Computed values

Pd3PtNi4Ge2Ti2 [I4mm, tetragonal]
functional: GGA-PBEsol
remark: doubtful: the cell and its end members may not have kept one structure
Pd2Ni2GeTi–Pt2Ni2GeTi mixing energy (P4mm endmembers as reference): -20.62 meV per atom